Simulation summary

Task: estimate the DFT-HSE06 result for interstitial nitrogen in m-HfO2 (charge +2, spin 1/2, about C1 symmetry, nucleus: O with 4 Hf at 2.08 to 2.26 Å, 2.42 Å from the atom with the most spin).
Answer: site-projected net spin of p character (PAW sphere) 0.016 electrons

Q: What does DFT-HSE06 give for nitrogen at the oxygen position in anatase TiO2 (I4_1/amd) (charge 0, spin 1/2, about C2v symmetry, nucleus: N with 3 Ti at 1.98 to 2.07 Å, part of the defect and with the most spin) (remark: this charge is never the stable one)?
A: The site-projected net spin of p character (PAW sphere) is 0.524 electrons.

Task: estimate the DFT-HSE06 result for tungsten at the gallium position in β-Ga2O3 (charge +2, spin 1/2, on the Ga site with 6 O at a mean 2.00 Å, about Cs symmetry, nucleus: O with 1 W at 1.91 Å and 2 Ga at 1.93 Å, 1.91 Å from the atom with the most spin).
Answer: site-projected net spin of p character (PAW sphere) -0.014 electrons

Task: estimate the DFT-HSE06 result for a complex of boron at the silicon position and phosphorus at the silicon position in beta-Si3N4 (P6_3/m) (charge -1, spin 1/2, about C1 symmetry, nucleus: N with 1 P at 1.72 Å and 2 Si at 1.74 to 1.75 Å, 1.72 Å from the atom with the most spin) (remark: this charge is never the stable one).
Answer: site-projected net spin of p character (PAW sphere) 0.033 electrons

Q: What does DFT-HSE06 give for iron at the zirconium position in monoclinic ZrO2 (charge 0, spin 2, about C1 symmetry, nucleus: O with 1 Fe at 2.03 Å and 2 Zr at 2.08 to 2.14 Å, 2.03 Å from the atom with the most spin) (remark: the ground state is unsure)?
A: The site-projected net spin of p character (PAW sphere) is 0.130 electrons.

Task: estimate the DFT-HSE06 result for copper at the aluminum position in alpha-Al2O3 (charge +1, spin 1/2, about C1 symmetry, nucleus: O with 3 Al at 1.85 to 1.97 Å and 1 Cu at 1.94 Å, 1.94 Å from the atom with the most spin).
Answer: site-projected net spin of p character (PAW sphere) 0.135 electrons

Q: What does DFT-HSE06 give for a complex of carbon at the silicon position and interstitial copper in alpha-quartz SiO2 (charge +2, spin 1/2, about C1 symmetry, nucleus: O with 2 Si at 1.65 to 1.68 Å and 1 Cu at 2.14 Å, 2.14 Å from the atom with the most spin)?
A: The site-projected net spin of p character (PAW sphere) is 0.056 electrons.

Task: estimate the DFT-HSE06 result for a complex of boron at the silicon position and a missing oxygen atom in sinoite (Si2N2O) (charge 0, spin 1/2, about C1 symmetry, nucleus: N with 3 Si at 1.72 to 1.73 Å, 1.73 Å from the atom with the most spin).
Answer: site-projected net spin of p character (PAW sphere) 0.042 electrons

Task: estimate the DFT-HSE06 result for a complex of aluminum at the zirconium position and a missing oxygen atom in ordered Hf0.5Zr0.5O2 (Pc) (polar orthorhombic phase, Hf and Zr in alternate (001) planes, charge +2, spin 1/2, on the O site with 2 Hf and 2 Zr at a mean 2.19 Å, about C1 symmetry, nucleus: O with 1 Al at 1.95 Å, 1 Hf at 2.34 Å and 1 Zr at 2.51 Å, with the most spin).
Answer: site-projected net spin of p character (PAW sphere) 0.646 electrons

Q: What does DFT-HSE06 give for nitrogen at the oxygen position in InGaZnO4 (P2/m) (Ga and Zn ordered in rows, charge 0, spin 1/2, on the O site with 2 Ga and 2 Zn at a mean 2.03 Å, about Cs symmetry, nucleus: O with 1 Zn at 2.00 Å and 3 In at 2.15 to 2.16 Å, 2.93 Å from the atom with the most spin)?
A: The site-projected net spin of p character (PAW sphere) is 0.019 electrons.

Task: estimate the DFT-HSE06 result for a complex of germanium at the indium position and nitrogen at the oxygen position in bixbyite In2O3 (Ia-3) (charge +3, spin 1/2, on the In site with 6 O at a mean 2.19 Å, about C1 symmetry, nucleus: O with 1 N at 1.35 Å and 2 In at 2.30 to 2.33 Å, 1.35 Å from the atom with the most spin).
Answer: site-projected net spin of p character (PAW sphere) 0.176 electrons

Q: What does DFT-HSE06 give for arsenic at the aluminum position in AlN (charge -1, spin 1/2, about Cs symmetry, nucleus: N with 4 Al at 1.88 to 1.90 Å, 3.33 Å from the atom with the most spin, mean of 2 alike) (remark: this charge is never the stable one)?
A: The site-projected net spin of p character (PAW sphere) is 0.009 electrons.

Task: estimate the DFT-HSE06 result for a complex of nitrogen at the oxygen position and a missing zinc atom in ZnO (charge +1, spin 1, about C1 symmetry, nucleus: O with 1 N at 1.24 Å, part of the defect, 1.24 Å from the atom with the most spin).
Answer: site-projected net spin of p character (PAW sphere) 0.718 electrons